An N atom (in C9H23HfN3; bonded to 2 C and Hf) of the adsorbed product of the step O-Hf(NEtMe)3* + O → O-Hf(NEtMe)2(NMeCHMe)* + OH (earlier: Hf(NEtMe)4 binds at O-H and loses NEtMe as HNEtMe) on (1̄11)-oriented monoclinic HfO₂ after surface hydroxylation (2.3 × 10¹⁴ terminal and 2.3 × 10¹⁴ bridging OH groups/cm²) (areal coverage of 0.76 per square nanometer) was studied in HSE06 ΔSCF on r²SCAN+rVV10 geometries (remark: its lab check passed, but had no case like this; the product may have lower forms), where its core-level N 1s binding energy (from the vacuum level of the adsorbate-free surface, calibrated to one measured line) equals 403.02 eV.
Within PBEsol ΔSCF on r²SCAN+rVV10 geometries, an N atom (bonded to C and W, and to Ru of the surface) of intact adsorbed W(NtBu)2(NMe2)2 on bare Ru(0001) (coverage 0.63 per nm²) (remark: its lab check passed, but had no case like this; partly dissociated, with a bond stretched by over 18%; at best metastable, as a reacted form is lower) is found to have a core-level N 1s binding energy (from the Fermi level, calibrated to one measured line) of 397.34 eV.